HF adsorbed on Al/Cu-terminated η2-CuAl (001) (b < c < a axis convention) | rev-vdW-DF2 | d_min(F–Al), adsorbate F to surface Al: 2.06 Å | F–H bond length in the adsorbate: 1.00 Å
a-GaZnO (Ga:Zn = 1:2), O atom (bonded to 4 Zn; 3.72 Å from the defect) at an O vacancy (charge 0; the missing O was bonded to 1 Ga and 3 Zn; nearest metals Zn at 1.4 Å, Ga at 1.7 Å, Zn at 1.9 Å, Zn at 2.4 Å and Zn at 3.4 Å) | HSE06 on r²SCAN geometries (remark: such values missed their lab check; a learned potential made the glass) | ¹⁷O quadrupole coupling constant (C_Q): 2.23 MHz
reaction SiH3CH3* → CH3* + SiH3* on Si-terminated PtSi(011) (axes b < a < c) precovered with 17.7 Pt per nm², in-plane cell area 1.58 nm² | rev-vdW-DF2 (remark: this method missed its lab check on clean surfaces' barriers; a bond is so stretched that an adsorbate may be little more than its pieces; only an estimate, as no saddle converged) | E_a of the reverse step, with the products adsorbed apart as the reference: 1.88 eV
a-InGaZnO (In:Ga:Zn = 1:4:1), O atom (bonded to 3 Ga; 3.42 Å from the defect) at interstitial H (charge -1; as H on metal; nearest metals Ga at 1.6 Å, Ga at 1.6 Å, Ga at 2.5 Å, Ga at 3.1 Å and Ga at 3.3 Å) | HSE06 on r²SCAN geometries (remark: such values missed their lab check; a learned potential made the glass; usually not the lowest form at this charge; includes a lasting rearrangement of the glass) | ¹⁷O quadrupole coupling constant (C_Q): 3.50 MHz
m-hafnium oxide, tin–yttrium defect pair (Sn(Hf)–Y(Hf)), q = 0, S = 1/2, approximately C1 symmetry | DD-PBE0 on HSE06 geometries | spin population summed over all Hf atoms: -0.02 electrons | spin population summed over all O atoms: 1.02 electrons | spin population summed over all Sn atoms: -0.01 electrons | spin population summed over all Y atoms: 0.01 electrons
reaction ZrCp2* → Zr(Cp)* + (Cp)* on Al-terminated D023-ZrAl3(110) | rev-vdW-DF2 (remark: this method missed its lab check; the saddle is mainly another motion than the bond's breaking) | reaction barrier measured from the adsorbed reactant: 0.32 eV
Bi-substituted Si3Ge (P-4m2, 1.04% of Si atoms replaced, dopant density 3.8×10²⁰ cm⁻³), ordered alloy, neutral dopants (periodic supercell), site neighbored by 2 Si and 2 Ge, pristine r2SCAN lattice, site symmetry mm2, spin-orbit coupling excluded | HSE06 on r²SCAN geometries (remark: not checked against measurements; another form is close in energy, and other methods may prefer it; the sampled k-points may miss some valleys) | penetration of the Fermi level into the conduction band of the impurity-free host with as many electrons in a uniform positive background: 0.301 eV
W(110) (clean surface), C atom (bonded to H, 2 C and Ru; one of 4 alike) of intact adsorbed (2,4-dimethylpentadienyl)(ethylcyclopentadienyl)ruthenium, at a coverage of 0.88/nm² | PBEsol ΔSCF on r²SCAN+rVV10 geometries (remark: not checked against measurements; partly dissociated, with a bond stretched by over 18%; a charge-transfer final state, so the main line may lie higher) | core-level C 1s binding-energy shift (relative to C bonded to H, 2 C and Ru in gaseous Ru(EtCp)(dmpd), a mean over 4 such atoms, after adding the adsorbate-free surface's work function): -0.51 eV